When NaAlS2 [I-42d] is calculated with PET-OMAD-S (machine-learned potential), the enthalpy of formation is -1.21 eV per atom.